Simulation summary

initially bare tetragonal SrTiO3(001), SrO-ended, after replacing 5.0 O per nm² by 2 F each, 1.21 nm² cell by HSE06//r²SCAN+rVV10 (remark: a rebuilt layer, which a real surface needn't reach) → highest occupied level of the slab's upper half (relative to vacuum) -6.35 eV, lowest unoccupied level of the slab's upper half (relative to vacuum) -2.90 eV
bare diamond(100), with symmetric dimers (2×1), 1.01 nm² cell by HSE06//r²SCAN+rVV10 (remark: r2SCAN+rVV10's magnetism here may be an artefact) → highest occupied level of the slab's upper half (relative to vacuum) -6.35 eV, lowest unoccupied level of the slab's upper half (relative to vacuum) -3.80 eV
GaN(0001) after 3.8 HCl per nm² adsorb on a surface having three Ga–OH and one Ga–H2O per four top-layer Ga atoms, 1.05 nm² cell by r²SCAN+rVV10 (remark: a rebuilt layer, which a real surface needn't reach; the polar slab has an unscreened field; the starting surface has a lower form) → highest occupied level of the slab's upper half (relative to vacuum) -6.91 eV, lowest unoccupied level of the slab's upper half (relative to vacuum) -3.30 eV
initially clean α-Al2O3(0001) surface after adsorption of 2.9 HF molecules per nm², 1.37 nm² cell by HSE06//r²SCAN+rVV10 → highest occupied level of the slab's upper half (relative to vacuum) -9.18 eV, lowest unoccupied level of the slab's upper half (relative to vacuum) -2.61 eV
anatase TiO2(001) following replacement of oxygen by bromine on the bare surface, 3.1 O/nm² removed and 2 Br added per O, 1.28 nm² cell by HSE06//r²SCAN+rVV10 (remark: a rebuilt layer, which a real surface needn't reach; the starting surface has a lower form) → highest occupied level of the slab's upper half (relative to vacuum) -8.07 eV, lowest unoccupied level of the slab's upper half (relative to vacuum) -5.25 eV
I-adsorbed Si(111) (θ = 5.2 I/nm², clean starting surface: 2×2 with adatoms and rest atoms), 1.53 nm² cell by r²SCAN+rVV10 (remark: a rebuilt layer, which a real surface needn't reach; this method missed its lab check on level shifts) → highest occupied level of the slab's upper half (relative to vacuum) -5.40 eV, lowest unoccupied level of the slab's upper half (relative to vacuum) -4.21 eV
Ge(100)-(2×1), with one Cl on each dimer atom, after adsorbing 1.6 O per nm², 1.28 nm² cell by HSE06//r²SCAN+rVV10 (remark: a rebuilt layer, which a real surface needn't reach; r2SCAN+rVV10 missed its lab check on level shifts) → highest occupied level of the slab's upper half (relative to vacuum) -6.67 eV, lowest unoccupied level of the slab's upper half (relative to vacuum) -4.98 eV
4H-SiC(000-1) with a full H monolayer on the surface C atoms, after 12.2 nm⁻² of the H have been replaced by F, 0.98 nm² cell by r²SCAN+rVV10 (remark: a rebuilt layer, which a real surface needn't reach; on the hexagonally stacked one of this polytype's two terraces; this method missed its lab check on level shifts) → highest occupied level of the slab's upper half (relative to vacuum) -7.25 eV, lowest unoccupied level of the slab's upper half (relative to vacuum) -5.51 eV
GaAs(110) surface carrying 11.8 adsorbed fluorine atoms per nm², with no adsorbates beforehand, 1.35 nm² cell by HSE06//r²SCAN+rVV10 (remark: a rebuilt layer, which a real surface needn't reach; r2SCAN+rVV10 missed its lab check on level shifts) → highest occupied level of the slab's upper half (relative to vacuum) -7.22 eV, lowest unoccupied level of the slab's upper half (relative to vacuum) -5.29 eV
F-substituted hydroxylated MgO(111) (13.1 bridging OH/nm² before substitution, 6.6 OH/nm² replaced), 0.92 nm² cell by HSE06//r²SCAN+rVV10 → highest occupied level of the slab's upper half (relative to vacuum) -6.46 eV, lowest unoccupied level of the slab's upper half (relative to vacuum) -0.68 eV
NH2-functionalized reconstructed α-cristobalite SiO2(101) after adsorbing 2.5 HCl per square nanometre, 1.63 nm² cell by HSE06//r²SCAN+rVV10 (remark: the surface is metastable, as it has a lower form) → highest occupied level of the slab's upper half (relative to vacuum) -6.95 eV, lowest unoccupied level of the slab's upper half (relative to vacuum) -1.12 eV